Crystal  Symmetry  System  Functional  Result
Zn4Cu5Ag  No. 123  (101) face, 5.7 Å film  GGA-PBEsol  specific surface energy 1.58 J m-2
Ti8C3P2N3  No. 164  substitutional As impurity at the P site, 25% As  GGA-PBEsol  average DOS within approximately ±0.4 eV of the Fermi level 0.356 states/eV per atom
Al5CuCo  No. 160  (11-20) face, 5.6 Å film  EAM (force field)  specific surface energy 1.27 J m-2
HfTiTe4  P2/m  Bi substituting for Hf, 1 in 4  rVV10  average DOS within approximately ±0.4 eV of the Fermi level 0.381 states/eV per atom